Simulation summary

Formula, Space group, Case, Theory, Remark, E_form (EF at midgap) [eV]
Ca2(Se2O5)(SeO3), P-1, "interstitial O, in the growth that favours it most", r²SCAN with HSE06 band edges, further charges may be stable, 1.12